DFT results

V2SiO5 [Fddd] was studied in r2SCAN+U, where its free path beyond which half of the heat is carried at 300 K by the Boltzmann equation in r2SCAN+U equals 19.4 nm and its share of the heat-carrying phonons' scattering that is by four-phonon collisions at 300 K by the Boltzmann equation in r2SCAN+U equals 6.9 %. alpha-Mn₃O₄ was studied in r2SCAN+U, where its free path beyond which half of the heat is carried at 300 K by the Boltzmann equation in r2SCAN+U equals 59.4 nm and its share of the heat-carrying phonons' scattering that is by four-phonon collisions at 300 K by the Boltzmann equation in r2SCAN+U equals 5.2 %. spinel Cu₂GeO₄ was studied in r2SCAN+U, where its free path beyond which half of the heat is carried at 300 K by the Boltzmann equation in r2SCAN+U equals 65.3 nm and its share of the heat-carrying phonons' scattering that is by four-phonon collisions at 300 K by the Boltzmann equation in r2SCAN+U equals 12.0 %. Within r2SCAN+U, Cr₂O₃(PO₄) [No. 4] is found to have a free path beyond which half of the heat is carried at 300 K by the Boltzmann equation in r2SCAN+U of 17.6 nm, a share of the heat-carrying phonons' scattering that is by four-phonon collisions at 300 K by the Boltzmann equation in r2SCAN+U of 27.4 % and a share of the lattice thermal conductivity in r2SCAN+U at 300 K that is left in grains of 50 nm of 70.6 %. Within r2SCAN+U, Li₄Ni(AsO₄)₂ [No. 14] is found to have a free path beyond which half of the heat is carried at 300 K by the Boltzmann equation in r2SCAN+U of 25.6 nm and a share of the heat-carrying phonons' scattering that is by four-phonon collisions at 300 K by the Boltzmann equation in r2SCAN+U of 7.0 %. Cu3MgV4O14 [P1] was studied in r2SCAN+U, where its free path beyond which half of the heat is carried at 300 K by the Boltzmann equation in r2SCAN+U equals 3.2 nm and its share of the heat-carrying phonons' scattering that is by four-phonon collisions at 300 K by the Boltzmann equation in r2SCAN+U equals 34.2 %. zinc cobalt iron oxide (ZnCo₃Fe₈O₁₆) [No. 115] was studied in r2SCAN+U, where its free path beyond which half of the heat is carried at 300 K by the Boltzmann equation in r2SCAN+U equals 187.3 nm and its share of the heat-carrying phonons' scattering that is by four-phonon collisions at 300 K by the Boltzmann equation in r2SCAN+U equals 4.5 %. Within r2SCAN+U, Ba3Sr5MnTi7O24 [Cm] is found to have a free path beyond which half of the heat is carried at 300 K by the Boltzmann equation in r2SCAN+U of 3.2 nm and a share of the heat-carrying phonons' scattering that is by four-phonon collisions at 300 K by the Boltzmann equation in r2SCAN+U of 13.9 %. Within r2SCAN+U, magnesium iron gallium oxide (MgFeGaO₄) [No. 74] is found to have a free path beyond which half of the heat is carried at 300 K by the Boltzmann equation in r2SCAN+U of 155.2 nm and a share of the heat-carrying phonons' scattering that is by four-phonon collisions at 300 K by the Boltzmann equation in r2SCAN+U of 3.8 %. nickel vanadium oxide (NiVO₄) [No. 12] was studied in r2SCAN+U, where its free path beyond which half of the heat is carried at 300 K by the Boltzmann equation in r2SCAN+U equals 50.4 nm and its share of the heat-carrying phonons' scattering that is by four-phonon collisions at 300 K by the Boltzmann equation in r2SCAN+U equals 8.0 %. Within r2SCAN+U, molybdenum oxide (Mo₂O₃) [No. 167] is found to have a free path beyond which half of the heat is carried at 300 K by the Boltzmann equation in r2SCAN+U of 101.7 nm, a share of the heat-carrying phonons' scattering that is by four-phonon collisions at 300 K by the Boltzmann equation in r2SCAN+U of 2.3 % and a rise in the lattice thermal conductivity in r2SCAN+U at 300 K with one isotope of each element of 4.5 %. Within r2SCAN+U, wolframite-type MnMoO₄ is found to have a free path beyond which half of the heat is carried at 300 K by the Boltzmann equation in r2SCAN+U of 11.5 nm and a share of the heat-carrying phonons' scattering that is by four-phonon collisions at 300 K by the Boltzmann equation in r2SCAN+U of 6.0 %. Ba2Co(SO3)3 [P-1] was studied in r2SCAN+U, where its free path beyond which half of the heat is carried at 300 K by the Boltzmann equation in r2SCAN+U equals 17.5 nm and its share of the heat-carrying phonons' scattering that is by four-phonon collisions at 300 K by the Boltzmann equation in r2SCAN+U equals 18.8 %. Within r2SCAN+U, barium vanadium oxide (Ba₂V₂O₇) [No. 2] is found to have a free path beyond which half of the heat is carried at 300 K by the Boltzmann equation in r2SCAN+U of 11.7 nm and a share of the heat-carrying phonons' scattering that is by four-phonon collisions at 300 K by the Boltzmann equation in r2SCAN+U of 13.5 %. BaCo₃(P₂O₇)₂ [No. 14] was studied in r2SCAN+U, where its free path beyond which half of the heat is carried at 300 K by the Boltzmann equation in r2SCAN+U equals 24.0 nm, its share of the heat-carrying phonons' scattering that is by four-phonon collisions at 300 K by the Boltzmann equation in r2SCAN+U equals 11.0 % and its rise in the lattice thermal conductivity in r2SCAN+U at 300 K with one isotope of each element equals 0.2 %. Within r2SCAN+U, Ni₁₁NbO₈(BO₃)₄ [No. 15] is found to have a free path beyond which half of the heat is carried at 300 K by the Boltzmann equation in r2SCAN+U of 65.6 nm and a share of the heat-carrying phonons' scattering that is by four-phonon collisions at 300 K by the Boltzmann equation in r2SCAN+U of 3.4 %. SrZnCr(PO₄)₂ [No. 2] was studied in r2SCAN+U, where its free path beyond which half of the heat is carried at 300 K by the Boltzmann equation in r2SCAN+U equals 15.8 nm and its share of the heat-carrying phonons' scattering that is by four-phonon collisions at 300 K by the Boltzmann equation in r2SCAN+U equals 14.7 %. monoclinic Bi₃FeMo₂O₁₂ was studied in r2SCAN+U, where its free path beyond which half of the heat is carried at 300 K by the Boltzmann equation in r2SCAN+U equals 18.6 nm and its share of the heat-carrying phonons' scattering that is by four-phonon collisions at 300 K by the Boltzmann equation in r2SCAN+U equals 7.4 %. CrSbO₄ [No. 109] was studied in r2SCAN+U, where its free path beyond which half of the heat is carried at 300 K by the Boltzmann equation in r2SCAN+U equals 132.1 nm and its share of the heat-carrying phonons' scattering that is by four-phonon collisions at 300 K by the Boltzmann equation in r2SCAN+U equals 2.4 %. Within r2SCAN+U, nickel manganese oxide (Ni₁₈MnO₂₀) [No. 139] is found to have a free path beyond which half of the heat is carried at 300 K by the Boltzmann equation in r2SCAN+U of 175.0 nm and a share of the heat-carrying phonons' scattering that is by four-phonon collisions at 300 K by the Boltzmann equation in r2SCAN+U of 4.0 %. delafossite AgFeO₂ [No. 166] was studied in r2SCAN+U, where its free path beyond which half of the heat is carried at 300 K by the Boltzmann equation in r2SCAN+U equals 49.1 nm and its share of the heat-carrying phonons' scattering that is by four-phonon collisions at 300 K by the Boltzmann equation in r2SCAN+U equals 17.1 %. Within r2SCAN+U, copper iron oxide (Cu₂FeO₄) [No. 74] is found to have a free path beyond which half of the heat is carried at 300 K by the Boltzmann equation in r2SCAN+U of 65.8 nm, a share of the heat-carrying phonons' scattering that is by four-phonon collisions at 300 K by the Boltzmann equation in r2SCAN+U of 8.9 % and a rise in the lattice thermal conductivity in r2SCAN+U at 300 K with one isotope of each element of 0.33 %. Within r2SCAN+U, calcium molybdenum oxide (CaMo₂O₄) [No. 227] is found to have a free path beyond which half of the heat is carried at 300 K by the Boltzmann equation in r2SCAN+U of 61.2 nm and a share of the heat-carrying phonons' scattering that is by four-phonon collisions at 300 K by the Boltzmann equation in r2SCAN+U of 12.7 %. Within r2SCAN+U, double perovskite Ba₂MnMoO₆ is found to have a free path beyond which half of the heat is carried at 300 K by the Boltzmann equation in r2SCAN+U of 9.0 nm and a share of the heat-carrying phonons' scattering that is by four-phonon collisions at 300 K by the Boltzmann equation in r2SCAN+U of 14.4 %.